Crystal  Symmetry  Case  Functional  Nearest-neighbor distance of Au in the bulk [Å]  net charge on the gold atom from Löwdin population analysis, in the bulk [e]
Nb  Im-3m  Au on Nb's site at the 1/2⟨111⟩ edge dislocation, Burgers vector 1/2⟨111⟩, line along ⟨112⟩, glide plane (110), one defect per 8.0 Å of line  DFT-PBEsol  2.87  0.64